First-principles data

Formula & Symmetry & Theory & Computed band gap E$_g$ [eV] \\
\hline
Cs5Ba4Nb4O16 & Cmcm & HSE06 hybrid DFT & 0.0 \\
ordered AcAs$_{0.5}$P$_{0.5}$ & P6$_3$/mmc & HSE06 hybrid DFT & 0.6 \\
VNi12CuZn2 & I4/mmm & r2SCAN meta-GGA & 0.0 \\
K$_2$CuNbOTe$_3$ & P2$_1$/c & r2SCAN meta-GGA & 1.6 \\
Cs$_2$Cu$_3$GaS$_4$ & Ibam & r2SCAN meta-GGA & 1.9 \\
MgB$_4$ & C2/m & r2SCAN+rVV10 & 0.0 \\
Ra$_2$RuH$_6$ & Fm$\bar{3}$m & r2SCAN+rVV10 & 2.0 \\
BeCrV$_2$B$_2$O$_{12}$ & C2 & r2SCAN+rVV10 & 2.2 \\
HfZnAs2 & I-42d & HSE06 hybrid DFT & 1.5 \\
Pb$_2$ZrO$_6$ & P4$_2$/mnm & HSE06 hybrid DFT & 2.3 \\
NiPd$_4$Al & Cmmm & r2SCAN meta-GGA & 0.0 \\
K$_2$Li$_4$SrGe$_8$Si$_{16}$P$_{24}$ & P4/m & r2SCAN meta-GGA & 1.4 \\
Cd$_{15}$PbGe$_8$Si$_8$P$_{32}$ & P$\bar{4}$ & r2SCANh & 1.1 \\
Ba2Co2O5 & Imma & r2SCAN+U & 1.0 \\
ordered Cd$_{0.25}$Zn$_{0.75}$P$_2$ & C2 & HSE06 hybrid DFT & 2.0 \\
RhTaO4 & Pna21 & HSE06 hybrid DFT & 2.9 \\